Calculated properties

MnRhGe (Ima2) was studied in r²SCAN, where its bulk modulus equals 155 GPa.
Within PBEsol, V3CP (Cmcm) is found to have a bulk modulus of 245 GPa.
Li4TiS4 (I-42m) was studied in r²SCAN, where its bulk modulus equals 27 GPa.
Ba4Fe4O11 (P1) was studied in r²SCAN+U, where its bulk modulus equals 106 GPa.
AlPO4 (P21) was studied in r²SCAN, where its bulk modulus equals 17 GPa. In experiments on AlPO4 (berlinite, P3121), the bulk modulus is 36 GPa (single crystal, isothermal, K' assumed 4, diamond anvil cell XRD).
Y3Ni6Ge2 (Im-3m) was studied in r²SCAN, where its bulk modulus equals 122 GPa.
Within r²SCAN+U, MnSn(BO3)2 (R-3) is found to have a bulk modulus of 153 GPa.
Ca2RuIrO6 (P21/c) was studied in r²SCAN, where its bulk modulus equals 194 GPa.
Within r²SCAN, Ba3Lu2O7 (I4/mmm) is found to have a bulk modulus of 102 GPa.
Ti2TcCo (Fm-3m) was studied in r²SCAN, where its bulk modulus equals 189 GPa.
ludwigite-type Ni2FeO2(BO3) was studied in r²SCAN+U, where its bulk modulus equals 191 GPa.
Within r²SCAN, γ′-Fe3PtN is found to have a bulk modulus of 218 GPa.
Within r²SCAN, LaPt6Ga4 (P-6m2) is found to have a bulk modulus of 175 GPa.
HfZr4C4 (I4/m) was studied in r²SCAN, where its bulk modulus equals 191 GPa.
Within r²SCAN, strontianite (strontium carbonate) is found to have a bulk modulus of 65 GPa. In experiments on it, the bulk modulus is 59 GPa (strontianite (aragonite type), single crystal, 298 K, adiabatic, from single-crystal stiffnesses, Brillouin spectroscopy).
Within r²SCAN, Mg3Ru2 (P4132) is found to have a bulk modulus of 116 GPa.
Within r²SCAN, Ca2NiSi (Amm2) is found to have a bulk modulus of 50 GPa.
Within r²SCAN, L12 TaCo3 (Pm-3m) is found to have a bulk modulus of 251 GPa.
Within r²SCAN, potassium yttrium carbonate (KY(CO3)2) (C2/c) is found to have a bulk modulus of 62 GPa.
Within r²SCAN+rVV10, BaBi2W4O16 (C2/c) is found to have a bulk modulus of 55 GPa.
Within r²SCAN+rVV10, InSbSe2 (R-3m) is found to have a bulk modulus of 44 GPa.
Within r²SCAN+rVV10, cadmium diphosphide (CdP2) (I4122) is found to have a bulk modulus of 56 GPa.
ZnPtTeO6 (P-31c) was studied in r²SCAN+rVV10, where its bulk modulus equals 157 GPa.
Ca3SbN (Pm-3m) was studied in r²SCAN+rVV10, where its bulk modulus equals 64 GPa.